- Ru (11-23) GB (form 2) + tight-site vacancy: LDA (CP2K, on a learned potential's structure) GB resistance-area product (RA) 0.7597 fΩ m²